Computed values

Calculations on MgCd2S2Te (space group P3m1) (at p = 6 GPa) with PET-OMAD-S (machine-learned potential) yield a lowest optical phonon at the zone centre (negative if imaginary) of 23.80 cm⁻¹.
Calculations on Y2H2SeS3 (space group Pm) (-1.5% axial strain in the [010] direction) with r2SCAN+D3(BJ) yield a lowest optical phonon at the zone centre (negative if imaginary) of 62.54 cm⁻¹.
With rVV10, we obtain for alpha-N (space group Pa-3) (at p = 3 GPa) (remark: doubtful: the result may have an error that comes from the set-up or the analysis) a lowest optical phonon at the zone centre (negative if imaginary) of 24.83 cm⁻¹.
Calculations on Sc4MgZn3Sn4 (space group Imm2) with PET-OMAD-S (machine-learned potential) yield a lowest optical phonon at the zone centre (negative if imaginary) of -42.15 cm⁻¹.